Simulation summary

Fe7Al2 [P-3m1] by PBEsol => S-wave velocity of the polycrystalline material 3.295 km/s, ΘD (elastic) 487.7 K